First-principles data

Crystal & Symmetry & Case & Theory & Surface energy [J/m2] & experiment \\
\hline
4H hexagonal Ag(0001) surface & - & 16.9 Å thick & SCC-DFTB (tight binding) & 1.07 & Ag (Fm-3m): mean surface energy 1.14 J/m² \\
In3PSb2 & P3m1 & (11-20) surface, 9.1 Å film & GGA-PBE & 0.34 & - \\